Computed values

When Cs3Lu2Cl9 (P-3m1) is calculated with DFT-r2SCAN, the volume is 32 Å³/atom.

We ran DFT-r2SCAN on YMn3CoB (P6/mmm) and found that its volume is 14 Å³/atom.